Task: estimate the r2SCAN+D3(BJ)-ATM result for CuHg2GaS4 [I-4] (remark: doubtful: the gap is so narrow that the bands may be inverted).
Answer: harmonic average of the effective mass of holes over crystal directions 0.131 mₑ

Q: What does LAK give for Sr3ZnN2O [P4/mmm]?
A: The harmonic average of the effective mass of holes over crystal directions is 0.715 mₑ.

Q: What does DFT-r2SCAN give for Hf3ZrO8 [Pm]?
A: The harmonic average of the effective mass of holes over crystal directions is 1.115 mₑ, the maximum zone-centre vibrational frequency of the computational cell is 702.2 cm⁻¹ and the ΔH_mix relative to HfO2 (Pnma) and ZrO2 (Pnma) is 0.288 meV atom⁻¹.

Q: What does r2SCAN+SOC give for InAl2GaBAs5 [Cm]?
A: The harmonic average of the effective mass of holes over crystal directions is 0.182 mₑ and the ΔH_mix relative to InAl2B2As5 (Imm2) and InAl2Ga2As5 (Imm2) is 16.22 meV atom⁻¹.

Q: What does PBEsol+U+SOC give for LaRhH6 [R-3m]?
A: The harmonic average of the effective mass of holes over crystal directions is 0.397 mₑ.

Q: What does mBJ give for Rb2NaIrO6 [Fm-3m] (remark: doubtful)?
A: The harmonic average of the effective mass of holes over crystal directions is 4.118 mₑ.

Task: estimate the DFT-r2SCAN result for InGa2BP3Sb [Amm2].
Answer: harmonic average of the effective mass of holes over crystal directions 0.192 mₑ, maximum zone-centre vibrational frequency of the computational cell 600.5 cm⁻¹ and ΔH_mix relative to In3BP3Sb (Amm2) and Ga3BP3Sb (Amm2) 0.511 meV atom⁻¹

Q: What does LAK give for Cs5AuO2S [P4/mmm] (remark: doubtful)?
A: The harmonic average of the effective mass of holes over crystal directions is 1.978 mₑ.

Q: What does TASK give for Ba3TiS4O [R3m] (remark: doubtful)?
A: The harmonic average of the effective mass of holes over crystal directions is 2.386 mₑ.

Q: What does DFT (LDA) give for MgCdZnS3 [Cm]?
A: The harmonic average of the effective mass of holes over crystal directions is 0.431 mₑ.

Task: estimate the TM result for KTlZn2F6 [Fm-3m] (remark: doubtful).
Answer: harmonic average of the effective mass of holes over crystal directions 1.417 mₑ

Task: estimate the DFT-PBEsol result for Al5P2AsSb2 [R3m] (remark: doubtful: the gap is so narrow that the bands may be inverted).
Answer: harmonic average of the effective mass of holes over crystal directions 0.272 mₑ

Q: What does DFT-r2SCAN give for Sc2AlGaN4 [C2/m]?
A: The harmonic average of the effective mass of holes over crystal directions is 0.614 mₑ.

Task: estimate the DFT-r2SCAN result for Ag2CdSnBr6 [R3].
Answer: harmonic average of the effective mass of holes over crystal directions 1.054 mₑ, G_VRH 7.39 GPa, modulus of elasticity (Hill average) 20.75 GPa, elastic stiffness c11 45.54 GPa and elastic stiffness c12 30.34 GPa

Q: What does DFT-PBEsol give for Pb2SeS3 [Pm]?
A: The harmonic average of the effective mass of holes over crystal directions is 0.318 mₑ and the maximum zone-centre vibrational frequency of the computational cell is 471.2 cm⁻¹.

Q: What does DFT-PBEsol give for InGaSe3 [Cc] (remark: doubtful)?
A: The harmonic average of the effective mass of holes over crystal directions is 0.295 mₑ.

Task: estimate the DFT-PBEsol result for RbCuTe [P-6m2].
Answer: harmonic average of the effective mass of holes over crystal directions 0.246 mₑ, G_VRH 19.40 GPa, modulus of elasticity (Hill average) 48.51 GPa, elastic stiffness c11 84.27 GPa and elastic stiffness c12 33.54 GPa

Q: What does DFT-HSE06 give for Ba2PbSrO4 [P4/mmm]?
A: The harmonic average of the effective mass of holes over crystal directions is 0.212 mₑ.

Task: estimate the BEEF-vdW result for Ag4Ti2SeSTe4 [Cm].
Answer: harmonic average of the effective mass of holes over crystal directions 0.517 mₑ

Task: estimate the rSCAN result for AlAsSnSe [P3m1].
Answer: harmonic average of the effective mass of holes over crystal directions 0.336 mₑ

Q: What does r2SCAN+rVV10 give for Sn2Zn2SSe3 [R3m] (remark: doubtful: the gap is so narrow that the bands may be inverted)?
A: The harmonic average of the effective mass of holes over crystal directions is 0.545 mₑ.

Q: What does DFT-r2SCAN give for RbPbSbBr4Cl2 [C2] (remark: doubtful)?
A: The harmonic average of the effective mass of holes over crystal directions is 3.112 mₑ.

Task: estimate the DFT-PBEsol result for Rb2PtO2 [Immm].
Answer: harmonic average of the effective mass of holes over crystal directions 1.413 mₑ, G_VRH 26.15 GPa, modulus of elasticity (Hill average) 68.68 GPa, νH 0.313 and polycrystalline P-wave velocity 3.595 km s⁻¹

Q: What does DFT-r2SCAN give for CsKSeF6 [P312] (remark: doubtful)?
A: The harmonic average of the effective mass of holes over crystal directions is 4.778 mₑ.